Calculated properties

HSE06 gives Cd2Sb2Te5 (P-3m1, trigonal) (+2.25% [11-20] uniaxial strain) (remark: doubtful: the step to a band edge, which was taken from another method's bands, may not hold here) a computed electronic band gap of 0.00 eV.
r2SCAN predicts that AuIn4 (Ccce, orthorhombic) (applied [001]–[010] shear of +1.5%) has an average nearest-neighbor distance ⟨dNN⟩ of 2.859 angstrom, a minimum distance from Au to its nearest neighbors of 2.859 angstrom and a maximum first-shell Au–neighbour separation r_max of 2.861 angstrom.